Calculated properties

At the HSE level, Zr₃Ru₂Ir [P4/mmm] shows an atomic volume of 17.3 Å^3/atom.